Si2N2O [Cmc21], Cu on Si's site, charge 0, spin 3/2, about C1 symmetry, nucleus: Si with 1 O at 1.61 Å and 3 N at 1.70 to 1.75 Å, 3.11 Å from the atom with the most spin / r2SCAN on HSE06 geometries / Voronoi spin population of the atom 0.005 electrons
diamond cubic Si [Fd-3m, cubic], substitutional C neighboring N at an interstitial site, charge 0, spin 1/2, about C1 symmetry, nucleus: Si with 4 Si at 2.32 to 2.41 Å, 2.37 Å from the atom with the most spin / DD-PBE0 on HSE06 geometries / Voronoi spin population of the atom 0.043 electrons
monoclinic HfO₂, O monovacancy, charge -2, spin 1, on the O site with 4 Hf at a mean 2.20 Å, about C1 symmetry, nucleus: Hf with 6 O at 2.06 to 2.28 Å, 3.86 Å from the atom with the most spin / r2SCAN on HSE06 geometries (remark: the ground state is unsure) / Voronoi spin population of the atom 0.166 electrons
zinc-blende Si₀.₅Ge₀.₅ [F-43m, cubic], Si monovacancy neighboring H at an interstitial site, an ordered alloy, charge 0, spin 1/2, about Cs symmetry, nucleus: Ge with 3 Si at 2.39 to 2.40 Å, with the most spin / DD-PBE0 on HSE06 geometries / Voronoi spin population of the atom 0.364 electrons
beta-Si3N4 [P63/m], interstitial Ti, charge 0, spin 1, about Ci symmetry, nucleus: Si with 4 N at 1.73 to 1.74 Å, 3.47 Å from the atom with the most spin, mean of 2 alike, the higher in isotropic coupling's size of 2 such / HSE06 hybrid DFT (remark: this charge is never the stable one) / Voronoi spin population of the atom 0.009 electrons / l = 0 projected spin population in the atom's PAW sphere 0.003 electrons / p contribution to the site's PAW-sphere spin magnetisation 0.001 electrons / d-orbital spin population in the atom's PAW sphere 0.001 electrons
alpha-quartz SiO₂, C replacing O neighboring C replacing O, charge -1, spin 1/2, about C1 symmetry, nucleus: Si with 3 O at 1.63 to 1.66 Å and 1 C at 1.81 Å, 1.81 Å from the atom with the most spin / r2SCAN on HSE06 geometries / Voronoi spin population of the atom 0.044 electrons
anatase TiO2 [I41/amd], Cu on Ti's site, charge +2, spin 5/2, about Cs symmetry, nucleus: Cu with 6 O at 1.93 to 2.01 Å, part of the defect and with the most spin / DD-PBE0 on HSE06 geometries (remark: a lower, rearranged state exists) / Voronoi spin population of the atom 1.035 electrons
4H-SiC, F replacing C neighboring a C monovacancy, 4H polytype, charge 0, spin 1/2, on the quasi-cubic site of C and the quasi-cubic site of C, about C1 symmetry, nucleus: Si with 3 C at 1.88 to 1.96 Å and 1 Si at 2.43 Å, 2.96 Å from the atom with the most spin / r2SCAN on HSE06 geometries / Voronoi spin population of the atom 0.035 electrons